c-Si, aluminum–selenium complex (Al_{Si}–Se_{Si}), charge 0, spin 1/2, about C3v symmetry, nucleus: Si with 4 Si at 2.36 Å, 3.86 Å from the atom with the most spin, mean of 3 alike by HSE (remark: probably depends on the cell's size; the isotropic part lacks core polarization) → smallest-magnitude principal value of the ²⁹Si hyperfine tensor -11.1 MHz, middle principal silicon-29 HFC value by magnitude -11.3 MHz, ²⁹Si principal hyperfine coupling constant of largest magnitude -13.2 MHz
4H-SiC, silicon-on-carbon antisite complexed with vanadium on the silicon site, 4H polytype, charge 0, spin 1/2, on the quasi-cubic site of C and the quasi-cubic site of Si, about C1 symmetry, nucleus: Si with 3 Si at 2.18 to 2.19 Å and 1 V at 2.28 Å, part of the defect, 2.28 Å from the atom with the most spin by HSE (remark: the isotropic part lacks core polarization) → smallest-magnitude principal value of the ²⁹Si hyperfine tensor 47.1 MHz, middle principal silicon-29 HFC value by magnitude 47.7 MHz, ²⁹Si principal hyperfine coupling constant of largest magnitude 50.6 MHz